Calculated properties

With r2SCAN+rVV10, we obtain for a t-HfO₂ (110) slab in vacuum (P42/nmc, 8 cation layers) (indexed with a = 3.6 Å, b = 3.6 Å, c = 5.2 Å, slab cell relaxed in plane, per-area values normalized to the as-cut area, no adsorbates) (remark: not checked against measurements; the k-mesh can miss a band edge) an E_vac − E_VBM at the surface with the higher E_vac of 7.74 eV, a surface ionization potential on the side where the vacuum level lies lower of 7.66 eV, an electron affinity (EA) at the higher-vacuum-level face of 3.58 eV and an electron affinity of the surface with the lower vacuum level of 3.50 eV.